{"compound": "lithium fluoroborate", "space_group": "No. 152", "method": "r²SCAN", "formation energy [eV per atom]": -3.2, "measured": "formation enthalpy -1876 kJ/mol (298 K)"}
{"compound": "Sb8S3", "space_group": "R-3m", "system": "(01-15) surface", "method": "r2SCAN+rVV10", "workfunction [eV]": 4.5}